DFT results

Crystal  Case  Functional  Remark  Δ‡H at 298 K (singlet PES, referenced to separated reactants) [kJ/mol]
gas-phase reaction Si(CH3)3(OCH3) + cyclo[OSiH2OSiH2OSiH2OSiH2] → Si(CH3)3(OSiH2OSiH2OSiH2OSiH2OCH3)  second reactant: a molecular model of a siloxane ring of four Si; surface modeled: silica  PBE0-D3(BJ)//ωB97X-D3(BJ)  not checked against measurements  96.0